Within PET-OMAD-S+D3(BJ) (machine-learned potential), Ga6Te2Se3S (Cm) (remark: without LO-TO splitting) is found to have a highest optical phonon frequency at Γ of 324 cm⁻¹.